Simulation summary

Ge₅STe₄ (Cm), under biaxial strain of +1.2% in the (001) plane by DFT (r2SCAN) -> harmonic average of the effective mass of holes over crystal directions 0.253 mₑ, strain energy 1.103 meV/atom, avg. in-plane stress (+ = tension) 0.614 GPa
Pd₄BC (I422), with the lattice vectors of Ni₄BC by DFT-PBEsol -> average nearest-neighbour interatomic distance 2.091 angstrom, mean distance d_avg of the 4 nearest atoms from the Pd site 2.091 angstrom
Cu₃Co (P4/mmm) by DFT-PBEsol -> near-Fermi-level density of states (DOS, window half-width ≈ 0.2 eV) 0.841 states/eV per atom, avg. Fermi velocity vF 3.047 10⁵ m/s, spin polarisation near the Fermi level -60.67 %, maximum site-projected spin moment 1.350 μ_B
Sr₃HfSn₂O₉ (P4/mmm) by DFT-PBEsol -> volume 13.5 A^3/atom
Cu₂GaBiSe₄ (I4̄) by DFT-PBE -> harmonic average of the effective mass of holes over crystal directions 0.841 mₑ
PdAg₄Cd₂Zn (R3̄m) by DFT-PBE -> length of lattice vector a 4.638 angstrom, cell length c 22.99 angstrom, volumetric mass density 9.633 g/cm3, average nearest-neighbour interatomic distance 2.806 angstrom
NaCuH₂S₂ (Pccm), under biaxial strain of +1% in the (010) plane by DFT-PBE -> volume 17.3 A^3/atom
HfPtSe₄ (P2/m), under biaxial strain of +1.5% in the (100) plane by PBE+D3(BJ) -> volume 22.7 A^3/atom